Crystal & Case & Method & Remark & Result \\
\hline
vitreous ZrO2 & reaction Zr-O + H2 → Zr-H + H-O of one molecule with one Zr-O bond, at the bond with the lowest TS energy found & PBE0-D3(BJ) on r2SCAN+rVV10 geometries & barely checked against measurements; a learned potential made the glass; probably about 0.2 eV too low, to judge by coupled cluster on molecules; the search is unsure in glasses with a metal; the attacked bond doesn't fully break; a higher saddle may lie on the way & barrier to reaction from the molecule's energetically most favourable state beside the bond 0.41 eV \\
α-cristobalite SiO2(101) at a single-silanol coverage of 4.9 groups/nm² & etch step (*O)3Si(NH2) + HF(g) + H2O(g) → (*O)2SiF(NH2) + *OH + H2O(g) (HF breaking the Si-O back bond, with H2O as the proton's relay), 1.63 nm² slab model & HSE06-D3(BJ)//r2SCAN+rVV10 with a CCSD(T) cluster correction & r2SCAN+rVV10 missed its lab check on barriers & activation energy from the adsorbed state 1.12 eV; TS energy relative to isolated reactants -0.05 eV; Ea,rev (from adsorbed products) 0.09 eV \\